{"formula": "hexagonal La2O3", "case": "manganese interstitial (Mn(i))", "xc": "HSE06 hybrid DFT", "nearest-neighbor Mn-O distance (charge state +5) [Å]": 1.93, "nearest-neighbor Mn-O distance (charge state +4) [Å]": 1.77, "nearest-neighbor Mn-O distance (charge state +3) [Å]": 1.93, "nearest-neighbor Mn-O distance (charge state +2) [Å]": 2.01, "nearest-neighbor Mn-O distance (charge state +1) [Å]": 1.97, "nearest-neighbor Mn-O distance (charge state -1) [Å]": 1.82}